Calculated properties

crystal	symmetry	system	experiment	theory	result
HfRh$_2$P$_2$	P-3m1	-	-	PET-OMat-S (machine-learned potential)	mean atomic volume 15.7 Å³ per atom
Sr$_3$MgSe$_4$	P4/mmm	-	-	GLLB-SC	theoretical band gap E$_g$ 4.12 eV
CrRu$_5$	P4/mmm	-	-	DFT-r2SCAN	DOS within ~0.4 eV of E$_F$ 1.140 states/eV per atom
Ti₂CdZnO₆	R3	superlattice with a 2 + 2 repeat	-	DFT-r2SCAN	enthalpy of formation -2.59 eV/atom
orthorhombic germanium(II) sulfide	-	-	formation enthalpy -69 kJ/mol, or -0.358 eV/atom (orthorhombic)	r2SCAN+rVV10	enthalpy of formation -0.33 eV/atom
MoWB	P4/mbm	superlattice with a 1 + 1 repeat	-	DFT-r2SCAN	mean atomic volume 12.2 Å³ per atom
ordered Hf$_{0.5}$Zr$_{0.5}$B$_2$	P6/mmm	superlattice with a 2 + 2 repeat	-	DFT-PBEsol	enthalpy of formation -1.08 eV/atom
LaNiSiN	P4/nmm	-	-	r2SCAN+rVV10	mean atomic volume 15.1 Å³ per atom